crystal & symmetry & method & result \\
\hline
C₃₁H₂₆N₂O₄S₂ & P1, triclinic & r2SCAN+rVV10 & number of electrons in occupied 2p states per N atom 3.0; mean energy of the filled nitrogen 2p states measured from the valence band edge -5.52 eV; number of electrons in occupied 3p states per S atom 3.7; mean energy of the filled sulfur 3p states measured from the valence band edge -4.19 eV \\
Na3Sb(BO3)(PO4) & P21/m & DFT-r2SCAN & number of electrons in occupied 5s states per Sb atom 1.6; mean energy of the filled antimony 5s states measured from the valence band edge -6.19 eV; number of electrons in occupied 5p states per Sb atom 1.5; mean energy of the filled antimony 5p states measured from the valence band edge -4.13 eV; number of electrons in occupied 2p states per B atom 1.1; mean energy of the filled boron 2p states measured from the valence band edge -4.37 eV \\